{"formula": "Ni₄Au₂Si₇", "sg": "C2/m", "case": "r2SCAN-optimized geometry with lattice parameters b < c < a", "xc": "HSE06", "⟨vF⟩ [×10⁵ m/s]": 9.91}
{"formula": "Si₄O₅N₂/Si(001)", "case": "Si atom (bonded to 2 O at 1.61 Å, 1 N at 1.72 Å and 1 S at 2.12 Å; bonded to the added S; 2.8 Å into the amorphous Si4O5N2 from the interface) at an N dangling bond (backed by two Si) with S in place of the N (charge 0; 4.8 Å into the amorphous Si4O5N2 from the interface) in a stack", "xc": "PBEsol ΔSCF on HSE06 geometries", "remark": "atoms' shifts narrowly missed their lab check; one small model of the interface; the frozen core made Si's shifts 12% too large in test molecules; includes this model's interface dipole", "Si 2p core-level shift relative to the mean binding energy inside defect-free Si [eV]": 3.05, "Si 2p core-level shift in the initial-state approximation, relative to the average for atoms inside the silicon in the absence of the defect [eV]": 1.45, "screening contribution to the Si 2p binding-energy shift with respect to the average inside the silicon without the defect [eV]": 1.60}
{"formula": "gaseous SeI", "case": "name: selenium monoiodide", "xc": "r2SCAN-D4//ωB97X-D3(BJ)", "remark": "not checked against measurements", "ionisation energy (vertical) [eV]": 8.69, "adiabatic ionisation potential (AIP) [eV]": 8.68, "adiabatic electron affinity (AEA) [eV]": 2.35}
{"formula": "amorphous InGaZnO4", "case": "O atom (neighbours Ga at 1.86 Å (which has 4 O), Zn at 1.98 Å (4 O), Zn at 2.24 Å (4 O), In at 2.25 Å (5 O); 2.43 Å from the defect) at an O vacancy (charge +2; the missing O was bonded to 2 In, 1 Ga and 1 Zn; nearest metals Ga at 2.1 Å, In at 2.4 Å, Zn at 2.6 Å, In at 2.8 Å and Zn at 3.2 Å), 1 eV broadening, energy scale calibrated to ZnO's measured peak", "xc": "r2SCAN with a full core hole", "remark": "such values missed their lab check; a learned potential made the glass; includes a lasting rearrangement of the glass", "photon energy at which the O K-edge absorption cross section first reaches 0.25 Mb [eV]": 532.03, "center of gravity of the O K-edge absorption from 528 to 548 eV [eV]": 538.28, "oxygen K-edge absorption peak energy (1st of 3 peaks) [eV]": 534.8, "O K-edge photoabsorption peak location (no. 2 of 3) [eV]": 540.9, "O K-edge absorption peak energy (3rd of 3 peaks) [eV]": 544.5}